monoclinic Ge3As2P (C2/m) was studied in r2SCAN+rVV10, where its EFG V_zz (P) equals -5.84 ×10²¹ V/m² and its asymmetry parameter of the electric field gradient at P equals 0.07.
Cs3KZn2H8 (P-3m1) was studied in DFT (r2SCAN), where its EFG V_zz (K) equals -0.25 ×10²¹ V/m², its asymmetry parameter of the electric field gradient at K equals 0.00, its K NQCC (absolute value) equals 0.365 MHz, its highest nuclear quadrupole resonance frequency of potassium equals 0.183 MHz, its EFG V_zz (Zn) equals -2.93 ×10²¹ V/m² and its asymmetry parameter of the electric field gradient at Zn equals 0.00.
tetragonal HfNbMn2 (P4/mmm) was studied in DFT (r2SCAN), where its EFG V_zz (Hf) equals 1.85 ×10²¹ V/m², its asymmetry parameter of the electric field gradient at Hf equals 0.00, its Hf NQCC (absolute value) equals 151 MHz, its highest nuclear quadrupole resonance frequency of hafnium equals 32.3 MHz, its EFG V_zz (Nb) equals -1.81 ×10²¹ V/m² and its asymmetry parameter of the electric field gradient at Nb equals 0.00.
Sr3AuAl3Si2 (P-62m) was studied in DFT (r2SCAN), where its EFG V_zz (Sr) equals 1.76 ×10²¹ V/m², its asymmetry parameter of the electric field gradient at Sr equals 0.42, its Sr NQCC (absolute value) equals 13.0 MHz, its highest nuclear quadrupole resonance frequency of strontium equals 2.13 MHz, its EFG V_zz (Al) equals -1.18 ×10²¹ V/m² and its asymmetry parameter of the electric field gradient at Al equals 0.26.
orthorhombic Ca3MnN4 (Pnma) was studied in DFT (r2SCAN), where its EFG V_zz (Mn) equals -3.10 ×10²¹ V/m², its asymmetry parameter of the electric field gradient at Mn equals 0.47, its Mn NQCC (absolute value) equals 24.8 MHz and its highest nuclear quadrupole resonance frequency of manganese equals 7.14 MHz.
Cs2SnSb (Pmc21) was studied in r2SCAN+rVV10, where its EFG V_zz (Sn) equals -12.0 ×10²¹ V/m² and its asymmetry parameter of the electric field gradient at Sn equals 0.83.
Within DFT (r2SCAN), monoclinic Rb2K2RhO4 (C2/m) is found to have an EFG V_zz (Rb) of -7.92 ×10²¹ V/m², an asymmetry parameter of the electric field gradient at Rb of 0.78, a Rb NQCC (absolute value) of 25.6 MHz, a highest nuclear quadrupole resonance frequency of rubidium of 14.0 MHz, an EFG V_zz (K) of 3.58 ×10²¹ V/m² and an asymmetry parameter of the electric field gradient at K of 0.18.
Within r2SCAN+rVV10, monoclinic Rb3NpV2Se6 (C2/m) is found to have an EFG V_zz (V) of 2.40 ×10²¹ V/m², an asymmetry parameter of the electric field gradient at V of 0.13, a V NQCC (absolute value) of 3.02 MHz and a highest nuclear quadrupole resonance frequency of vanadium of 0.646 MHz.